Simulation summary

ωB97X-D3(BJ) run on gaseous Cu(acac)(NMe3)⁺, doublet, cation of: (acetylacetonato)(trimethylamine)copper finished: Cu Hirshfeld charge = 0.70 e, Hirshfeld charge on the acac ligand = -0.06 e, Hirshfeld charge of the N(CH3)3 ligand = 0.36 e, Hirshfeld spin population ρ_spin(Cu) = 0.66, net Hirshfeld spin on the acetylacetonate (acac) ligand = 0.28, trimethylamine-ligand Hirshfeld spin population = 0.06